Relaxed structures from a DFT study of V on Si's site at the perfect 60° dislocation in Si (Fd-3m)

They can include metastable forms and reference structures, such as a clean host or a free molecule. Learned potentials proposed many of the starting structures, and made any amorphous part.

The defect in the dipole's cell (Si575V, net moment 1 μB), relaxed in r2SCAN:
576
Lattice="18.2425 -18.9558 -1.0481 21.6862 18.9558 0.6063 0 0 15.3992" pbc="T T T"
Si 23.841 -0.402 -0.192
Si 17.631 -2.761 -0.066
Si 19.818 -16.203 0.011
Si 22.105 -15.403 0.023
Si 20.056 -6.718 0.048
Si 22.269 -5.92 0.044
Si 15.481 -3.596 0.004
Si 22.117 -3.553 -0.04
Si 24.331 -2.737 -0.021
Si 15.474 -15.431 0.069
Si 15.637 -13.08 0.135
Si 22.275 -13.033 0.07
Si 24.55 -12.268 0.109
Si 17.843 -12.249 0.088
Si 17.894 -9.889 0.106
Si 24.599 -9.872 0.105
Si 20.106 -9.082 0.08
Si 13.504 -6.83 0.145
Si 26.851 -6.641 0.114
Si 15.645 -5.949 0.085
Si 29.11 -3.286 0.114
Si 11.298 -3.179 0.142
Si 13.546 -9.148 0.176
Si 26.854 -9.069 0.162
Si 29.1 -5.744 0.175
Si 11.347 -9.879 0.344
Si 10.89 -0.931 0.33
Si 31.536 -2.596 0.368
Si 32.15 -0.256 0.438
Si 9.13 -6.147 0.48
Si 38.779 -0.424 0.517
Si 34.454 0.411 0.526
Si 6.915 -6.791 0.599
Si 9.143 -3.86 0.586
Si 34.939 2.738 0.73
Si 4.988 -2.749 0.755
Si 30.816 3.868 0.913
Si 33.037 6.772 0.888
Si 5.429 -0.413 0.97
Si 7.705 0.309 1.038
Si 1.134 0.41 0.976
Si 30.821 6.147 1.026
Si 8.399 2.618 1.132
Si 28.606 9.857 1.133
Si 28.696 3.098 1.326
Si 10.843 3.29 1.338
Si 10.843 5.744 1.292
Si 26.475 6.756 1.285
Si 13.089 9.063 1.31
Si 26.418 9.091 1.277
Si 24.304 13.061 1.344
Si 29.262 0.803 1.446
Si 24.485 3.557 1.442
Si 17.68 5.912 1.425
Si 24.317 5.912 1.365
Si 13.096 6.636 1.354
Si 19.893 6.708 1.42
Si 19.84 9.071 1.395
Si 15.344 9.867 1.371
Si 22.052 9.872 1.367
Si 22.098 12.233 1.392
Si 15.389 12.264 1.372
Si 17.663 13.025 1.413
Si 24.456 15.414 1.418
Si 15.625 2.725 1.488
Si 22.323 2.744 1.519
Si 17.834 3.547 1.504
Si 17.824 15.394 1.465
Si 20.111 16.188 1.477
Si 13.976 -0.458 1.67
Si 20.545 -0.414 1.713
Si 27.254 -0.308 1.72
Si 16.115 0.388 1.656
Si 22.723 0.405 1.72
Si 18.753 -15.401 1.948
Si 18.762 -3.566 1.875
Si 25.557 -3.496 1.938
Si 14.379 -2.807 1.923
Si 20.947 -2.76 1.862
Si 16.514 -16.238 1.972
Si 18.93 -13.04 2.002
Si 21.169 -12.238 1.996
Si 21.224 -9.869 2.004
Si 16.804 -9.093 2.037
Si 23.462 -9.078 2.019
Si 16.744 -6.741 2.011
Si 23.427 -6.697 1.981
Si 18.928 -5.926 1.965
Si 25.664 -5.882 2.018
Si 12.366 -3.905 2.046
Si 27.809 -2.625 1.986
Si 14.593 -12.252 2.073
Si 14.621 -9.917 2.097
Si 27.978 -9.918 2.106
Si 30.233 -6.612 2.127
Si 12.438 -6.188 2.123
Si 32.521 -5.871 2.247
Si 10.241 -9.162 2.307
Si 32.642 -3.482 2.286
Si 10.233 -6.862 2.367
Si 34.985 -2.757 2.355
Si 35.477 -0.423 2.442
Si 31.357 0.711 2.438
Si 5.867 -5.968 2.547
Si 8.123 -2.954 2.546
Si 37.753 0.381 2.46
Si 5.936 -3.64 2.647
Si 33.991 3.634 2.686
Si 10.843 -0.897 2.775
Si 31.788 2.982 2.788
Si 34.077 5.96 2.785
Si 2.18 -0.4 2.901
Si 4.47 0.404 2.938
Si 8.563 -0.671 2.959
Si 4.951 2.741 2.994
Si 29.721 6.839 2.987
Si 29.7 9.139 3.04
Si 7.298 3.465 3.059
Si 7.422 5.857 3.091
Si 27.569 6.016 3.212
Si 9.711 6.601 3.193
Si 11.966 9.908 3.215
Si 25.323 9.908 3.199
Si 25.351 12.241 3.246
Si 12.15 2.625 3.318
Si 27.648 3.682 3.334
Si 14.288 5.878 3.3
Si 21.016 5.914 3.347
Si 16.523 6.693 3.337
Si 23.206 6.714 3.293
Si 16.483 9.074 3.304
Si 23.146 9.071 3.279
Si 18.723 9.861 3.319
Si 18.772 12.23 3.334
Si 21.014 13.027 3.328
Si 19 2.748 3.447
Si 25.557 2.779 3.395
Si 14.398 3.495 3.377
Si 21.186 3.557 3.428
Si 21.185 15.389 3.391
Si 23.429 16.217 3.371
Si 12.689 0.306 3.498
Si 17.225 -0.423 3.622
Si 19.39 0.401 3.61
Si 26.1 0.475 3.633
Si 23.931 -0.398 3.663
Si 15.492 -3.6 3.849
Si 22.114 -3.555 3.809
Si 17.639 -2.765 3.791
Si 24.331 -2.744 3.829
Si 19.819 -16.201 3.862
Si 15.477 -15.43 3.914
Si 22.102 -15.396 3.871
Si 22.273 -13.03 3.919
Si 17.849 -12.251 3.939
Si 20.107 -9.084 3.929
Si 20.055 -6.719 3.894
Si 15.646 -5.954 3.941
Si 22.268 -5.922 3.893
Si 11.221 -2.997 3.855
Si 15.64 -13.075 3.979
Si 24.547 -12.266 3.957
Si 17.895 -9.89 3.955
Si 24.596 -9.873 3.954
Si 26.853 -9.074 4.012
Si 13.517 -6.868 4.049
Si 26.846 -6.649 3.967
Si 29.099 -5.764 4.029
Si 29.096 -3.314 3.979
Si 13.551 -9.178 4.055
Si 11.344 -9.899 4.2
Si 31.525 -2.652 4.212
Si 9.139 -6.096 4.319
Si 32.15 -0.336 4.342
Si 6.923 -6.752 4.445
Si 9.136 -3.797 4.411
Si 38.791 -0.431 4.375
Si 34.457 0.405 4.378
Si 5.011 -2.751 4.621
Si 34.937 2.739 4.581
Si 33.026 6.75 4.743
Si 1.122 0.414 4.822
Si 30.811 3.797 4.786
Si 5.524 -0.424 4.862
Si 30.811 6.094 4.87
Si 7.872 0.288 4.976
Si 8.431 2.624 4.993
Si 28.602 9.897 4.984
Si 10.85 5.749 5.147
Si 26.435 6.843 5.098
Si 26.402 9.156 5.108
Si 10.858 3.298 5.197
Si 24.304 5.937 5.219
Si 13.101 6.638 5.206
Si 13.091 9.064 5.161
Si 19.839 9.073 5.245
Si 15.348 9.863 5.223
Si 22.054 9.873 5.214
Si 22.098 12.235 5.242
Si 15.393 12.256 5.227
Si 24.311 13.054 5.197
Si 15.614 2.726 5.333
Si 28.725 2.974 5.297
Si 24.45 3.583 5.306
Si 17.677 5.911 5.275
Si 19.892 6.708 5.269
Si 17.667 13.017 5.265
Si 17.832 15.383 5.319
Si 24.469 15.411 5.278
Si 20.114 16.182 5.328
Si 22.303 2.75 5.367
Si 17.83 3.542 5.352
Si 13.844 -0.502 5.492
Si 20.553 -0.415 5.543
Si 16.01 0.377 5.489
Si 22.718 0.408 5.53
Si 27.26 -0.323 5.638
Si 18.765 -3.571 5.729
Si 20.947 -2.761 5.712
Si 16.516 -16.235 5.822
Si 18.756 -15.404 5.8
Si 21.169 -12.241 5.849
Si 23.42 -6.705 5.833
Si 18.935 -5.929 5.816
Si 12.294 -3.735 5.809
Si 25.545 -3.508 5.79
Si 14.381 -2.809 5.761
Si 27.792 -2.641 5.847
Si 18.931 -13.043 5.856
Si 14.602 -12.273 5.927
Si 21.221 -9.872 5.856
Si 16.807 -9.094 5.888
Si 23.459 -9.085 5.871
Si 16.751 -6.74 5.861
Si 12.391 -6.06 5.938
Si 25.655 -5.891 5.871
Si 14.635 -9.947 5.957
Si 27.977 -9.917 5.958
Si 30.233 -6.616 5.984
Si 10.245 -9.141 6.146
Si 32.523 -5.877 6.1
Si 32.644 -3.491 6.146
Si 10.225 -6.839 6.206
Si 34.989 -2.761 6.204
Si 35.483 -0.428 6.299
Si 37.759 0.382 6.313
Si 31.378 0.659 6.296
Si 5.882 -5.955 6.406
Si 8.185 -2.95 6.42
Si 29.094 0.884 6.393
Si 5.981 -3.626 6.513
Si 34.006 3.629 6.548
Si 34.082 5.955 6.636
Si 2.149 -0.399 6.74
Si 31.819 2.946 6.651
Si 4.424 0.414 6.752
Si 4.945 2.745 6.839
Si 29.713 6.857 6.814
Si 8.766 -0.726 6.916
Si 7.296 3.478 6.901
Si 7.419 5.865 6.937
Si 29.705 9.155 6.874
Si 27.507 6.176 7.03
Si 9.709 6.605 7.043
Si 27.574 3.895 7.094
Si 23.2 6.73 7.147
Si 23.144 9.083 7.133
Si 11.966 9.905 7.068
Si 25.328 9.91 7.065
Si 25.363 12.246 7.105
Si 12.155 2.594 7.177
Si 25.565 2.791 7.226
Si 14.398 3.485 7.231
Si 14.287 5.871 7.153
Si 21.016 5.916 7.198
Si 16.522 6.69 7.19
Si 16.482 9.072 7.159
Si 18.722 9.859 7.173
Si 18.769 12.229 7.191
Si 21.01 13.024 7.181
Si 21.175 15.386 7.246
Si 23.414 16.216 7.217
Si 18.995 2.748 7.298
Si 21.178 3.556 7.281
Si 17.218 -0.419 7.436
Si 12.755 0.28 7.423
Si 19.392 0.4 7.437
Si 23.822 -0.402 7.496
Si 25.962 0.44 7.459
Si 17.63 -2.761 7.634
Si 19.816 -16.205 7.72
Si 22.103 -15.405 7.727
Si 20.052 -6.722 7.748
Si 22.264 -5.925 7.745
Si 15.48 -3.596 7.704
Si 22.109 -3.56 7.659
Si 24.316 -2.738 7.676
Si 15.489 -15.435 7.771
Si 15.642 -13.083 7.838
Si 22.274 -13.036 7.773
Si 17.846 -12.251 7.79
Si 24.548 -12.272 7.811
Si 17.894 -9.891 7.807
Si 24.596 -9.876 7.806
Si 20.104 -9.086 7.78
Si 13.504 -6.83 7.844
Si 26.845 -6.649 7.819
Si 15.646 -5.949 7.785
Si 29.096 -3.306 7.833
Si 11.3 -3.176 7.842
Si 13.546 -9.148 7.875
Si 26.852 -9.075 7.864
Si 29.098 -5.759 7.882
Si 11.347 -9.877 8.042
Si 10.892 -0.927 8.029
Si 31.533 -2.637 8.064
Si 9.13 -6.14 8.181
Si 32.207 -0.329 8.219
Si 6.915 -6.78 8.301
Si 9.145 -3.855 8.286
Si 38.767 -0.425 8.252
Si 34.485 0.395 8.251
Si 34.959 2.728 8.433
Si 4.987 -2.749 8.457
Si 30.797 3.851 8.601
Si 33.033 6.774 8.581
Si 5.428 -0.413 8.671
Si 7.705 0.309 8.738
Si 1.126 0.407 8.693
Si 30.818 6.136 8.696
Si 29.036 0.935 8.844
Si 8.399 2.618 8.832
Si 28.599 9.871 8.835
Si 28.633 3.185 9.003
Si 10.844 3.29 9.038
Si 10.844 5.744 8.993
Si 26.43 6.833 8.996
Si 13.091 9.061 9.012
Si 26.398 9.145 8.988
Si 24.306 13.057 9.046
Si 24.452 3.586 9.137
Si 17.682 5.913 9.127
Si 24.295 5.937 9.07
Si 13.098 6.634 9.055
Si 19.895 6.709 9.121
Si 19.841 9.072 9.096
Si 15.346 9.866 9.078
Si 22.053 9.873 9.069
Si 22.098 12.233 9.094
Si 15.388 12.264 9.088
Si 17.664 13.024 9.122
Si 24.456 15.411 9.12
Si 15.628 2.726 9.189
Si 22.305 2.75 9.218
Si 17.837 3.547 9.207
Si 17.821 15.394 9.186
Si 20.108 16.186 9.187
Si 13.979 -0.457 9.371
Si 20.529 -0.414 9.407
Si 27.175 -0.294 9.407
Si 16.119 0.389 9.357
Si 22.699 0.407 9.404
Si 18.759 -3.568 9.575
Si 25.546 -3.494 9.634
Si 14.38 -2.807 9.624
Si 20.943 -2.76 9.561
Si 16.503 -16.241 9.687
Si 18.745 -15.404 9.655
Si 18.926 -13.043 9.707
Si 21.166 -12.24 9.698
Si 21.221 -9.871 9.706
Si 16.799 -9.098 9.737
Si 23.459 -9.08 9.72
Si 16.742 -6.744 9.711
Si 23.423 -6.7 9.682
Si 18.926 -5.928 9.665
Si 25.657 -5.88 9.719
Si 12.367 -3.904 9.745
Si 27.786 -2.605 9.687
Si 14.581 -12.262 9.769
Si 14.616 -9.925 9.796
Si 27.976 -9.919 9.809
Si 30.229 -6.617 9.835
Si 12.44 -6.186 9.822
Si 10.243 -9.159 10.004
Si 32.512 -5.86 9.961
Si 32.615 -3.465 10.02
Si 31.123 0.703 10.032
Si 10.234 -6.86 10.066
Si 34.962 -2.749 10.068
Si 8.125 -2.952 10.247
Si 35.404 -0.409 10.218
Si 37.707 0.383 10.194
Si 5.867 -5.966 10.251
Si 5.938 -3.639 10.349
Si 31.777 2.926 10.445
Si 33.973 3.61 10.369
Si 10.845 -0.896 10.475
Si 34.064 5.94 10.473
Si 2.184 -0.403 10.608
Si 4.473 0.403 10.641
Si 8.566 -0.67 10.659
Si 4.952 2.74 10.697
Si 29.723 6.837 10.664
Si 29.704 9.138 10.73
Si 7.299 3.464 10.76
Si 7.421 5.856 10.792
Si 27.547 6.084 10.896
Si 9.711 6.6 10.894
Si 11.965 9.904 10.917
Si 25.318 9.921 10.923
Si 12.152 2.624 11.018
Si 27.623 3.774 11.016
Si 14.29 5.877 11.001
Si 16.525 6.692 11.04
Si 23.201 6.722 11.004
Si 16.485 9.072 11.009
Si 23.143 9.077 10.987
Si 18.724 9.859 11.023
Si 18.774 12.227 11.04
Si 25.35 12.25 10.959
Si 21.015 13.025 11.032
Si 25.557 2.797 11.064
Si 14.4 3.494 11.078
Si 21.187 3.558 11.134
Si 21.015 5.916 11.053
Si 21.186 15.386 11.097
Si 23.431 16.213 11.075
Si 12.692 0.305 11.199
Si 19.002 2.748 11.154
Si 17.228 -0.423 11.326
Si 23.899 -0.39 11.343
Si 19.394 0.401 11.315
Si 26.051 0.48 11.312
Si 15.492 -3.602 11.549
Si 22.116 -3.552 11.508
Si 17.639 -2.767 11.491
Si 24.329 -2.73 11.528
Si 19.818 -16.2 11.564
Si 15.441 -15.437 11.617
Si 22.101 -15.396 11.573
Si 22.272 -13.03 11.62
Si 17.836 -12.255 11.639
Si 20.103 -9.085 11.629
Si 20.054 -6.72 11.594
Si 15.643 -5.958 11.641
Si 22.267 -5.92 11.593
Si 11.222 -2.997 11.555
Si 15.623 -13.082 11.679
Si 24.546 -12.266 11.657
Si 17.89 -9.893 11.655
Si 24.595 -9.873 11.654
Si 26.849 -9.072 11.713
Si 13.514 -6.875 11.748
Si 26.84 -6.647 11.668
Si 29.087 -5.762 11.727
Si 29.079 -3.315 11.673
Si 13.544 -9.187 11.753
Si 11.338 -9.915 11.894
Si 31.463 -2.587 11.922
Si 9.14 -6.097 12.019
Si 6.926 -6.758 12.144
Si 9.137 -3.799 12.111
Si 38.786 -0.43 12.08
Si 31.801 -0.203 12.127
Si 34.246 0.43 12.113
Si 5.014 -2.751 12.322
Si 34.89 2.732 12.288
Si 30.82 3.752 12.441
Si 33.015 6.73 12.432
Si 1.12 0.415 12.523
Si 30.804 6.054 12.536
Si 5.532 -0.425 12.562
Si 7.877 0.288 12.676
Si 8.433 2.624 12.693
Si 28.609 9.888 12.681
Si 28.76 2.79 12.789
Si 10.85 5.748 12.847
Si 26.446 6.834 12.815
Si 26.409 9.151 12.828
Si 10.858 3.298 12.897
Si 24.311 5.934 12.925
Si 13.101 6.637 12.906
Si 13.091 9.063 12.862
Si 19.84 9.07 12.948
Si 15.345 9.866 12.925
Si 22.053 9.872 12.921
Si 22.1 12.233 12.947
Si 15.39 12.261 12.931
Si 24.311 13.055 12.908
Si 15.615 2.724 13.036
Si 24.474 3.579 12.992
Si 17.678 5.907 12.978
Si 19.892 6.705 12.975
Si 17.664 13.02 12.966
Si 17.823 15.387 13.023
Si 24.473 15.411 12.983
Si 20.109 16.184 13.029
Si 22.319 2.755 13.073
Si 17.831 3.54 13.056
Si 13.845 -0.503 13.193
Si 27.312 -0.233 13.219
Si 16.012 0.376 13.192
Si 22.729 0.413 13.232
Si 20.563 -0.412 13.253
Si 18.767 -3.57 13.429
Si 20.95 -2.76 13.412
Si 16.5 -16.234 13.518
Si 18.745 -15.403 13.497
Si 21.167 -12.238 13.548
Si 23.429 -6.692 13.532
Si 18.934 -5.93 13.515
Si 12.293 -3.738 13.509
Si 25.568 -3.468 13.485
Si 14.38 -2.812 13.461
Si 27.81 -2.565 13.526
Si 18.926 -13.042 13.553
Si 14.58 -12.283 13.627
Si 21.223 -9.868 13.555
Si 16.8 -9.099 13.587
Si 23.462 -9.076 13.57
Si 16.749 -6.743 13.561
Si 12.39 -6.064 13.638
Si 25.664 -5.865 13.571
Si 14.627 -9.955 13.656
Si 27.977 -9.914 13.656
Si 30.231 -6.61 13.679
Si 10.248 -9.15 13.843
Si 32.514 -5.854 13.794
Si 32.62 -3.456 13.834
Si 10.225 -6.846 13.904
Si 34.971 -2.745 13.897
Si 35.423 -0.403 13.965
Si 37.724 0.387 13.996
Si 5.885 -5.961 14.106
Si 8.186 -2.952 14.12
Si 5.982 -3.63 14.213
Si 30.821 0.751 14.168
Si 33.943 3.607 14.249
Si 34.057 5.934 14.335
Si 2.16 -0.397 14.432
Si 4.432 0.415 14.448
Si 31.745 2.914 14.364
Si 4.949 2.746 14.537
Si 29.76 6.835 14.502
Si 8.766 -0.728 14.617
Si 7.298 3.479 14.599
Si 7.42 5.867 14.636
Si 29.71 9.139 14.57
V 28.375 1.384 14.699
Si 27.579 6.104 14.705
Si 9.71 6.607 14.742
Si 27.647 3.794 14.762
Si 23.149 9.076 14.836
Si 11.966 9.91 14.766
Si 25.334 9.9 14.778
Si 25.367 12.239 14.812
Si 12.153 2.593 14.877
Si 25.596 2.765 14.91
Si 14.395 3.484 14.931
Si 14.285 5.869 14.853
Si 21.021 5.912 14.902
Si 16.52 6.688 14.889
Si 23.209 6.721 14.852
Si 16.481 9.069 14.856
Si 18.72 9.857 14.871
Si 18.77 12.226 14.887
Si 21.01 13.023 14.879
Si 21.178 15.384 14.94
Si 23.415 16.219 14.915
Si 19.002 2.747 15.001
Si 21.187 3.553 14.984
Si 17.223 -0.419 15.139
Si 12.752 0.277 15.122
Si 19.399 0.399 15.143
Si 26.007 0.382 15.116
